Computed values

compound & system & theory & remark & result \\
\hline
bare C54-TiSi2(001) & P atom (bonded to 3 Cl, and to Ti of the surface) of intact adsorbed PCl3, coverage 0.64 per nm² & PBEsol ΔSCF on r2SCAN+rVV10 geometries & not checked against measurements; the thin slab distorts; the surface is metastable, as it has a lower form; at best metastable, as a reacted form is lower & E$_{B}$(P 2p3/2) + Φ(adsorbate-free surface) − E$_{B}$(P 2p3/2 of P bonded to 3 Cl in gas-phase PCl$_{3}$) -4.01 eV \\
P-4m2 GaAlAs$_{2}$ with 6.8×10²⁰ Si atoms/cm³ occupying 6.25% of the Al positions & ordered alloy supercell, periodic charge-neutral doping, pristine r2SCAN lattice constants, SOC not included & TASK on r2SCAN geometries & the same calculation in HSE06 missed its lab check & rigid-band optical mass m*$_{opt}$ along c of the undoped crystal at matched electron density 0.379 m_0; Drude effective mass transverse to the c axis of the dopant-free host with the same number of electrons in rigid bands 0.320 m_0 \\